Simulation summary

| Formula | Symmetry | System | Functional | Remark | Result |
|---|---|---|---|---|---|
| cubic Mo | Im-3m | random substitution of molybdenum by rhodium, concentration of 12.0 per 100 host sites | DFT-PBEsol | - | Fermi-level DOS per atom 0.80 states/(eV atom) |
| cubic Ta | Im-3m | random substitution of tantalum by tungsten, concentration of 6.0 per 100 host sites | DFT-PBEsol | - | Fermi-level DOS per atom 1.1 states/(eV atom) |
| cubic W | Im-3m | random substitution of tungsten by fluorine, concentration of 3.0 per 100 host sites | LDA on PBEsol geometries | many defects may have changed form on relaxing | Fermi-level DOS per atom 0.47 states/(eV atom) |
| Ag | Fm-3m | free-standing 0.71 nm thick (111) film, 3 atomic layers, with 6.9 N atoms/nm² adsorbed in an ordered layer on the top face | RPBE on rescaled r2SCAN geometries | - | electronic density of states D(EF) per atom of the conducting material 0.365 states/(eV atom) |
| orthorhombic YSi | Cmcm | random substitution of yttrium by silicon, concentration 12% on the yttrium sublattice, 6.2 per 100 sites overall | r2SCAN on PBEsol geometries | many defects may have changed form on relaxing | Fermi-level DOS per atom 0.46 states/(eV atom) |
| tetragonal Os2Al3 | I4/mmm | isolated 0.88 nm thick (110) slab, 4-atomic-layer-thick film | DFT-r2SCAN | - | Fermi-level DOS per atom 0.758 states/(eV atom) |
| cubic OsAl | Pm-3m | isolated 0.78 nm thick (111) slab, 9 atomic planes thick, aluminum outermost on each side | PBEsol + non-self-consistent spin-orbit coupling on rescaled r2SCAN geometries | - | Fermi-level DOS per atom 0.805 states/(eV atom) |
| cubic Al3Sc | Pm-3m | random substitution of scandium by titanium, concentration 48% on the scandium sublattice, 12.0 per 100 sites overall | DFT-PBEsol | - | Fermi-level DOS per atom 0.36 states/(eV atom) |
| tetragonal W2N | I4_1/amd | isolated [100] nanowire with a diameter of 0.46 nm, made, 6 atoms per unit cell, composition W4N2 | PBEsol on rescaled r2SCAN geometries | run without spin, though it may be magnetic | Fermi-level DOS per atom 1.09 states/(eV atom) |
| orthorhombic PdSi | Pnma | isolated [100] nanowire with a diameter of 0.45 nm, made, 6 atoms per unit cell, composition Pd3Si3 | DFT-r2SCAN | partly reconstructed from the ideal cut | Fermi-level density of states D(EF) after broadening (EF lying in the energy gap) 0.0011 states/(eV atom) |
| cubic PtAl2 | Fm-3m | isolated [100] nanowire with a diameter of 0.94 nm, made, 24 atoms per unit cell, composition Al16Pt8 | PBEsol on rescaled r2SCAN geometries | - | Fermi-level DOS per atom 0.380 states/(eV atom) |
| tetragonal Al3Hf | I4/mmm | isolated 2.88 nm thick (001) slab, D0₂₂ structure, 13 atomic layers, Al-terminated on both faces | RPBE on rescaled r2SCAN geometries | - | Fermi-level DOS per atom 0.364 states/(eV atom) |
| hexagonal TaN | P-6m2 | isolated 1.3 nm thick (0001) slab, 9 atomic planes, Ta termination on each side, ordered N adsorption on the top surface at 6.7 atoms nm⁻² | DFT-r2SCAN | a slightly lower magnetic state may exist | electronic density of states D(EF) per atom of the conducting material 0.281 states/(eV atom) |
| cubic RuAl | Pm-3m | random substitution of aluminum by titanium, concentration 24% on the aluminum sublattice, 11.8 per 100 sites overall | r2SCAN on PBEsol geometries | - | Fermi-level DOS per atom 0.70 states/(eV atom) |
| cubic OsSi | Pm-3m | isolated [110] nanowire with a diameter of 1.18 nm, made, 36 atoms per unit cell, composition Os18Si18 | PBEsol on rescaled r2SCAN geometries | functionals differ widely on its moments; its moments gain little, and may vanish with more k-points | Fermi-level DOS per atom 0.915 states/(eV atom) |
| tetragonal NbP | I4_1md | isolated 0.67 nm thick (100) slab, slab of 4 atomic layers, ordered H adlayer (2.6 atoms/nm²) on the top surface | RPBE on rescaled r2SCAN geometries | - | electronic density of states D(EF) per atom of the conducting material 0.633 states/(eV atom) |
| hexagonal TaSi2 | P6_222 | isolated [2-1-10] nanowire with a diameter of 1.18 nm, made, 36 atoms per unit cell, composition Ta12Si24 | PBEsol on rescaled r2SCAN geometries | partly reconstructed from the ideal cut | Fermi-level DOS per atom 0.509 states/(eV atom) |
| tetragonal CuAl2 | I4/mcm | isolated 0.99 nm thick (110) slab, 9-atomic-layer slab with two Al-terminated surfaces, each cleaved 1.35 Å above the underlying Al layer, top side carrying an ordered Cl adlayer of 4.9 × 10¹⁴ atoms/cm² | RPBE on rescaled r2SCAN geometries | - | electronic density of states D(EF) per atom of the conducting material 0.365 states/(eV atom) |
| Ru | P63/mmc | randomly placed Sb atoms on Ru sites, 12.0 per 100 lattice sites | DFT-PBEsol | - | Fermi-level DOS per atom 0.85 states/(eV atom) |
| TiSi2 | Cmcm | randomly placed interstitial O atoms, 6.1 per 100 lattice sites, begun on the site that a later DFT search found | DFT-PBEsol | - | Fermi-level DOS per atom 0.33 states/(eV atom) |
| hexagonal Co | P6_3/mmc | oxygen atoms inserted at random interstitial positions, 3.1 per 100 host sites, ferromagnetic initial configuration | DFT-PBEsol | - | Fermi-level DOS per atom 0.87 states/(eV atom) |
| Cu2Al3 | P-3m1 | free-standing 1.09 nm diameter [0001] nanowire, 32 atoms per repeat, as Al19Cu13 | PBEsol on rescaled r2SCAN geometries | - | Fermi-level DOS per atom 0.298 states/(eV atom) |
| cubic TiN | Fm-3m | random substitution of titanium by tungsten, concentration 24% on the titanium sublattice, 12.0 per 100 sites overall | r2SCAN on PBEsol geometries | - | Fermi-level DOS per atom 0.37 states/(eV atom) |
| tetragonal Al3Zr | I4/mmm | isolated 3.66 nm thick (001) slab, D0₂₃ structure, symmetric Al-terminated slab of 25 layers, cut 2.14 Å above the next layer containing both Al and Zr | DFT-r2SCAN | - | Fermi-level DOS per atom 0.338 states/(eV atom) |